DFT results

compound; symmetry; system; functional; result
NiPaP; P63/mmc, hexagonal; wavelength: 633, thickness: 10; r2SCAN, from the optical spectrum; Drude plasma energy ħω_p 1.40 eV
SiNHCl7; P1, triclinic; -; r2SCAN+rVV10; magnetic moment 0.00 μB/atom
CoLa6Si3; Immm, orthorhombic; -; DFT-r2SCAN; "theoretical density 5.87 g/cm³; ΔE vs. competing phases 53 meV/atom; atomization energy per atom 4.73 eV atom⁻¹; density of states at the Fermi level 0.60 per eV per atom"
Pb2K2S3; R32, rhombohedral; -; DFT-HSE06; calculated smallest valence-to-conduction band separation at the same k-point 2.41 eV
Al2CuSi2N5; P21, monoclinic; -; DFT-r2SCAN; cell volume per atom 10.0 Å^3/atom
LaNi2Al2; I4/mmm; -; DFT-r2SCAN; "theoretical density 5.72 g/cm³; ΔE vs. competing phases 114 meV/atom; atomization energy per atom 4.56 eV atom⁻¹; density of states at the Fermi level 0.88 per eV per atom"
MnNiTl2Cl6; P4/mmm, tetragonal; -; r2SCAN+U fit to orders, Monte Carlo; T_N from exchange constants fitted to spin-configuration energies 226 K
cubic cesium lithium molybdate; -; -; r2SCAN+rVV10; formation energy -2.25 eV atom⁻¹
SrCuSF; P4/nmm; -; DFT-r2SCAN; "shear modulus 37 GPa; elastic modulus 95 GPa"
RbAsF6 (rubidium hexafluoroarsenate); R-3, rhombohedral; -; r2SCAN+rVV10; formation energy -2.70 eV atom⁻¹
Nb3CsSb5; P6/mmm, hexagonal; -; DFT-PBE; "theoretical density 5.97 g/cm³; ΔE vs. competing phases 24 meV/atom; atomization energy per atom 4.21 eV atom⁻¹; density of states at the Fermi level 0.49 per eV per atom"
K2PtBr4 (potassium tetrabromoplatinate(II)); P4/mmm, tetragonal; -; DFT-HSE06; calculated smallest valence-to-conduction band separation at the same k-point 2.76 eV
WTeSe; R3m, rhombohedral; -; r2SCAN+D4; "theoretical density 9.30 g/cm³; ΔE vs. competing phases 48 meV/atom"
CrO; P42/mmc; -; PBE+U; "largest atomic magnetic moment 2.93 μ_B; μ0M 0.00 T; energy of the lowest non-ferromagnetic order relative to the ferromagnetic state -203 meV per magnetic atom"
SnMn3Ca3Ge2; P-62m, hexagonal; -; DFT-r2SCAN; magnetic moment 0.55 μB/atom
LuCuSe2; P2/m; -; r2SCAN+D4; formation energy -1.35 eV atom⁻¹